Calculated properties

a (0001)-oriented corundum-type Ta2Mg4O9 surface was studied in r2SCAN, where its oxygen adsorption energy E_ads using this trial's XC functional equals 3.43 eV.